Computed values

Crystal & Case & Theory & Remark & Passivation reaction energy (negative if exothermic) exchanging atoms with N2 molecules and graphite (Fermi level at mid-gap of 4H-SiC) [eV] \\
\hline
Si vacancy with 4 N in place of 4 C beside it near the interface of nitrided SiO2 on the polar faces of 4H-SiC & 3.2 Å into the 4H-SiC from interface 1, the Si face, (0001), of 4H-SiC against nitrided SiO2 & HISS & one site in one model; the defect moves or rebonds away from this site; its rebonding leaves an atom further out short of a bond; not checked against measurements & -12.81 \\